Formula & Space group & Case & Functional & Highest power factor normalised by the relaxation time at 300 K [×10¹⁰ W/(m K² s)] & Highest power factor normalised by the relaxation time at 600 K [×10¹⁰ W/(m K² s)] & Highest power factor normalised by the relaxation time at 900 K [×10¹⁰ W/(m K² s)] \\
\hline
Mg$_3$HfTi$_2$N$_6$ & C2/m & n-type carriers & HSE06 + spin-orbit coupling & 12 & 32 & 55 \\
L12 ZrPt3 & Pm-3m & electrons & HSE06 + spin-orbit coupling & 3.3 & 7.1 & 11 \\